Relaxed structures from a DFT study of the ligand transfer O* + Hhfac → O-H* + hfac*, which hands hfac to a top Ca atom (originally bonded to 5 O) on bare CaO(100)

They can include metastable forms and reference structures, such as a clean host or a free molecule. Learned potentials proposed many of the starting structures, and made any amorphous part.

A slab (C5Ca48F6H2O50), relaxed in r2SCAN+rVV10 with the first 24 atoms held:
111
Lattice="12.1866 0 0 4.6871 11.2492 0 0 0 27.5" pbc="T T F"
O 0 0.001 6.023
Ca 9.844 0.47 6
O 7.499 0.938 6.024
Ca 5.157 1.407 6
O 2.812 1.876 6.024
Ca 12.656 2.345 6
O 10.311 2.813 6.023
Ca 7.969 3.282 6
O 5.623 3.75 6.023
Ca 3.282 4.218 6.001
O 13.123 4.688 6.023
Ca 10.781 5.157 6.001
O 8.436 5.625 6.024
Ca 6.093 6.094 6
O 3.749 6.563 6.024
Ca 13.593 7.032 6
O 11.249 7.5 6.023
Ca 8.906 7.969 6
O 6.562 8.437 6.024
Ca 4.219 8.906 6.001
O 14.061 9.375 6.024
Ca 11.718 9.844 6
O 9.374 10.313 6.023
Ca 7.031 10.781 6
O 5.158 1.406 8.343
O 12.654 2.345 8.349
O 3.279 4.219 8.344
O 6.096 6.094 8.343
O 13.592 7.033 8.348
O 4.219 8.907 8.348
O 7.031 10.78 8.349
O 9.842 0.472 8.351
Ca 7.499 0.934 8.366
Ca 2.815 1.871 8.362
Ca 10.316 2.812 8.365
O 7.971 3.281 8.367
Ca 5.621 3.751 8.36
Ca 13.119 4.691 8.361
O 10.777 5.155 8.35
Ca 8.438 5.63 8.367
Ca 3.751 6.565 8.363
Ca 11.249 7.501 8.366
O 8.906 7.968 8.351
Ca 6.562 8.438 8.364
Ca 14.062 9.376 8.365
O 11.718 9.845 8.351
Ca 9.374 10.312 8.365
Ca 4.686 11.248 8.366
Ca 12.67 2.339 10.743
Ca 7.969 3.281 10.73
Ca 3.265 4.224 10.732
O 0.001 0.001 10.769
Ca 9.835 0.468 10.766
O 7.505 0.95 10.787
Ca 5.16 1.399 10.755
O 2.81 1.876 10.762
O 10.306 2.814 10.788
O 5.633 3.749 10.753
O 13.119 4.689 10.762
Ca 10.771 5.162 10.765
O 8.436 5.613 10.787
Ca 6.101 6.099 10.754
O 3.746 6.564 10.762
Ca 13.595 7.034 10.752
O 11.25 7.501 10.77
Ca 8.904 7.974 10.759
O 6.564 8.438 10.772
Ca 4.223 8.902 10.752
O 14.062 9.376 10.771
Ca 11.715 9.844 10.756
O 9.376 10.311 10.772
Ca 7.035 10.778 10.759
O 9.85 0.476 13.094
O 5.151 1.435 13.054
Ca 2.805 1.865 13.144
O 12.667 2.341 13.084
Ca 10.425 2.79 13.116
O 7.999 3.274 13.106
Ca 5.499 3.775 13.067
O 3.256 4.226 13.06
Ca 13.135 4.704 13.115
O 10.781 5.147 13.093
O 6.08 6.071 13.055
Ca 3.749 6.576 13.142
O 13.595 7.035 13.088
Ca 11.265 7.508 13.126
O 8.911 7.987 13.09
O 4.22 8.906 13.087
Ca 14.076 9.365 13.125
O 11.721 9.826 13.086
O 7.028 10.775 13.09
Ca 4.695 11.23 13.121
Ca 7.478 0.83 13.211
Ca 8.459 5.735 13.212
Ca 6.551 8.438 13.151
Ca 9.36 10.313 13.152
H 7.945 3.29 14.075
O 7.173 1.906 15.431
O 7.767 4.842 15.429
F 5.219 0.125 15.703
F 3.729 1.714 15.73
F 4.671 6.361 15.74
F 6.663 7.241 15.705
C 6.073 2.38 15.755
C 6.569 4.834 15.756
C 5.697 3.733 15.897
C 4.97 1.364 16.16
H 4.68 3.939 16.206
C 5.952 6.198 16.165
F 4.896 1.28 17.496
F 5.923 6.304 17.501

A slab (C5Ca48F6H2O50), relaxed in r2SCAN+rVV10 with the first 24 atoms held:
111
Lattice="12.1866 0 0 4.6871 11.2492 0 0 0 27.5" pbc="T T F"
O 0 0.001 6.023
Ca 9.844 0.47 6
O 7.499 0.938 6.024
Ca 5.157 1.407 6
O 2.812 1.876 6.024
Ca 12.656 2.345 6
O 10.311 2.813 6.023
Ca 7.969 3.282 6
O 5.623 3.75 6.023
Ca 3.282 4.218 6.001
O 13.123 4.688 6.023
Ca 10.781 5.157 6.001
O 8.436 5.625 6.024
Ca 6.093 6.094 6
O 3.749 6.563 6.024
Ca 13.593 7.032 6
O 11.249 7.5 6.023
Ca 8.906 7.969 6
O 6.562 8.437 6.024
Ca 4.219 8.906 6.001
O 14.061 9.375 6.024
Ca 11.718 9.844 6
O 9.374 10.313 6.023
Ca 7.031 10.781 6
O 9.843 0.47 8.345
O 12.656 2.343 8.347
O 3.282 4.218 8.344
O 10.776 5.161 8.338
O 6.097 6.098 8.344
O 13.59 7.034 8.341
O 11.713 9.844 8.348
Ca 0.003 0.004 8.369
Ca 7.502 0.938 8.366
O 5.155 1.4 8.354
Ca 2.809 1.875 8.368
Ca 10.314 2.812 8.365
O 7.968 3.286 8.351
Ca 5.621 3.751 8.367
Ca 13.123 4.685 8.364
Ca 8.434 5.614 8.361
Ca 3.751 6.559 8.363
Ca 11.26 7.498 8.358
O 8.903 7.971 8.37
Ca 6.551 8.44 8.363
O 4.225 8.906 8.354
Ca 14.062 9.379 8.366
Ca 9.376 10.323 8.364
O 7.036 10.774 8.35
Ca 13.604 7.023 10.737
Ca 8.906 7.962 10.671
Ca 9.847 0.475 10.756
O 7.496 0.942 10.765
Ca 5.156 1.414 10.757
O 2.816 1.873 10.768
Ca 12.653 2.354 10.758
O 10.307 2.81 10.764
Ca 7.97 3.279 10.754
O 5.625 3.744 10.765
Ca 3.272 4.22 10.756
O 13.126 4.69 10.758
Ca 10.78 5.152 10.757
O 8.437 5.663 10.788
Ca 6.093 6.094 10.764
O 3.749 6.567 10.755
O 11.212 7.514 10.77
O 6.602 8.43 10.813
Ca 4.213 8.907 10.756
O 14.065 9.377 10.763
Ca 11.718 9.847 10.766
O 9.369 10.272 10.816
Ca 7.034 10.776 10.775
O 4.688 11.247 10.767
O 10.776 5.161 13.024
O 6.072 6.099 13.05
O 13.615 7.04 13.037
Ca 12.183 0.021 13.127
O 9.85 0.473 13.085
Ca 7.526 0.947 13.127
O 5.156 1.42 13.092
Ca 2.792 1.888 13.128
O 12.656 2.343 13.084
O 7.96 3.26 13.081
Ca 5.6 3.75 13.129
O 3.276 4.213 13.079
Ca 3.729 6.543 13.126
Ca 11.381 7.465 13.118
O 4.21 8.911 13.09
Ca 14.072 9.385 13.132
O 11.716 9.854 13.078
O 7.035 10.776 13.072
Ca 10.332 2.826 13.154
Ca 13.118 4.683 13.184
Ca 8.398 5.495 13.197
Ca 6.439 8.447 13.197
Ca 9.402 10.433 13.194
O 8.958 8.003 13.739
C 9.107 7.659 15.108
O 8.425 6.458 15.382
C 10.536 7.575 15.586
H 11.136 8.477 15.572
F 7.05 8.822 15.596
F 13.119 5.372 15.743
F 8.895 9.986 15.671
H 9.107 5.845 15.888
C 8.373 8.745 15.93
C 11.019 6.412 16.134
O 10.385 5.326 16.336
F 13.185 7.472 16.312
C 12.497 6.333 16.512
F 8.428 8.561 17.236
F 12.679 5.966 17.777
